First-principles data

1. Hf3NiIr2Zn2Al (Amm2, #38): r²SCAN interband ε2 (3 eV) 15, interband ε2 (5 eV) 11
2. CuZn2 (Cmcm): r²SCAN interband ε2 (3 eV) 18, interband ε2 (5 eV) 4.3
3. CaNi4P2 (P4_2/mnm, #136): r²SCAN interband ε2 (3 eV) 8.6, interband ε2 (5 eV) 6.1
4. LuNiAl2 (Cmcm, #63): r²SCAN interband ε2 (3 eV) 12, interband ε2 (5 eV) 8.5
5. LaZn2Al (Cmcm, #63): r²SCAN interband ε2 (0.5 eV) 28, interband ε2 (0.75 eV) 39, interband ε2 (1 eV) 48, interband ε2 (1.25 eV) 39, interband ε2 (1.5 eV) 39, interband ε2 (2 eV) 31
6. Ca3Mg9Pd2 (Immm, #71): r²SCAN interband ε2 (0.5 eV) 108, interband ε2 (0.75 eV) 50, interband ε2 (1 eV) 28, interband ε2 (1.25 eV) 18, interband ε2 (1.5 eV) 12, interband ε2 (2 eV) 6.2
7. Y2Rh3Ir3B4 (P2/m): r²SCAN interband ε2 (0.5 eV) 53, interband ε2 (0.75 eV) 38, interband ε2 (1 eV) 22, interband ε2 (1.25 eV) 20, interband ε2 (1.5 eV) 22, interband ε2 (2 eV) 18
8. LiIr5Be6 (Immm, #71): r²SCAN interband ε2 (3 eV) 13, interband ε2 (5 eV) 7.6